First-principles data

## RaMg2RuH8 (P42/mmc)
r2SCAN results
energy separation between the two highest valence bands: 0.00 eV

## Rb3KAu2As2 (No. 6)
r²SCAN+rVV10 results
energy separation between the two highest valence bands: 0.61 eV

## MgSO3·6H2O (No. 146)
r²SCAN+rVV10 results
energy separation between the two highest valence bands: 0.87 eV

## silver gallium oxide (AgGaO2) (No. 33)
r2SCAN results
energy separation between the two highest valence bands: 0.00 eV